DFT results

| formula | case | functional | result |
|---|---|---|---|
| intermediate in the aqueous cleavage of the Ge-H bond of GeH2(SiH3)-H (a cluster model of SiGe) by OH⁻ | 3 further explicit waters, etchant at 1 mol/L, direct path with no adduct; at this point: with the bond broken and a new group on the center | ωB97M-V/SMD//B3LYP-D4 | intrinsic atomic orbital charge on the central Ge 0.64 e; intrinsic atomic orbital charge on the leaving H -0.55 e; Ge-O Wiberg bond order (new bond) 0.74 |
| second intermediate in the aqueous cleavage of the Ge-Ge bond of GeH2(OH)-GeH3 (a cluster model of germanium) by HF | 3 further explicit waters, etchant at 1 mol/L, associative path; at this point: with the bond broken and a new group on the center | ωB97M-V/SMD//B3LYP-D4 | intrinsic atomic orbital charge on the central Ge 1.27 e; intrinsic atomic orbital charge on the leaving Ge -0.37 e; Ge-F Wiberg bond order (new bond) 0.60 |